Simulation summary

## OH-terminated m-HfO₂(1̄11) (terminal OH: 2.3 nm⁻², bridging OH: 2.3 nm⁻²), surface Hf atom (bonded to 6 O, and to O of the adsorbate; 1.8 Å below the adsorbate-free surface's top heavy atom; one of 2 alike) beside reacted MeSO3H (split into CH3O3S (on Hf) and H (on O)), coverage = 0.76/nm2
HSE06 ΔSCF on r2SCAN+rVV10 geometries results
remark: its lab check passed, but had no case like this; its calibration, in a metal, may not carry over; other products may be lower; less sure for a transition metal in a compound
core-level Hf 4f7/2 binding energy (from the vacuum level of the adsorbate-free surface, calibrated to one measured line): 21.45 eV